First-principles data

3C-silicon carbide, vacancy-N pair (VC–NC), 3C polytype, charge 0, spin 1/2, about Cs symmetry, nucleus: C with 4 Si at 1.87 to 2.02 Å, 3.43 Å from the atom with the most spin, mean of 2 alike by HSE06 -> A$_{iso}$(¹³C) 41.4 MHz, ¹³C anisotropic hyperfine parameter b (A∥ = a + 2b) 4.75 MHz, site spin magnetisation (Voronoi-cell integration) 0.050 electrons, atomic s spin population ρ$_{s}$ (PAW sphere) 0.006 electrons, l = 1 component of the spin population in the atom's PAW sphere 0.026 electrons